Computed values

## non-crystalline SiO2 with 4.1 surface OH groups per square nanometer, reaction O-H* + Ru(C6H6)(chd) → O-Ru(C6H6)(chd·H)* (Ru(C6H6)(chd) = (benzene)(1,3-cyclohexadiene)ruthenium) at a full inhibitor layer of acetic acid (bound by AcOH + OH* → C2H3O2* + H2O; 3.4 per nm²), 1.45 nm² cell, gas at 10 Pa
transition-state theory on optB88-vdW//r2SCAN+rVV10 results
remark: not checked against measurements; a spectator ligand has slipped on or left its metal; one patch of a glass that a learned potential made; the product can fall back, so it assumes a further step that takes 1 s; the slab has a lower form; with estimated vibrations
log10 of the net rate per site in s⁻¹, ignoring competing reactions (150 °C): -19.7
log10 of the net rate per site in s⁻¹, ignoring competing reactions (250 °C): -18.7
log10 of the net rate per site in s⁻¹, ignoring competing reactions (350 °C): -18.1